DFT results

crystal  space group  case  method  remark  result
Os  P63/mmc  Li migration by the vacancy mechanism, on Os's site, paired with a vacancy of Os  r²SCAN  -  q_Bader(Li) at the transition state 0.82 e; μ(Li) at the transition state 0 Bohr magnetons; saddle-point relaxation volume -4.4 Å3; shortest Li-Os interatomic distance at the saddle point 2.40 Å
Ti2CN  I4_1/amd  interstitial Li diffusion, alloy with an ordered atomic arrangement  r²SCAN  -  net atomic charge of Li from Bader analysis, lowest-energy state 0.77 e; magnetic moment of Li in the lowest-energy state 0 Bohr magnetons; ground-state relaxation volume 8.6 Å3; shortest Li-N distance in the lowest-energy state 1.81 Å; shortest Li-C distance in the lowest-energy state 1.92 Å; shortest Li-Ti distance in the lowest-energy state 2.05 Å
wurtzite AlN  P63mc  Li on Al's site next to Ti on Al's site, charge -1, atom: Li with 4 N at 1.99 to 2.12 Å, part of the defect  r²SCAN  -  ground-state partial charge on lithium from Bader analysis 0.83 e
substitutional Li on the Ni site in amorphous Ni60Nb40  -  averaged over sites  r²SCAN  a learned potential made the glass  Bader charge of Li 0.81 e; QTAIM atomic volume of Li 2.8 Å3; Li magnetic moment 0 Bohr magnetons; dNN of Li 2.27 Å
NbC  Fm-3m  Li on Nb's site  r²SCAN  -  Bader charge on Li 0.88 e; local magnetic moment on Li 0 Bohr magnetons; defect relaxation volume -2.3 Å3; shortest Li-C interatomic distance 2.27 Å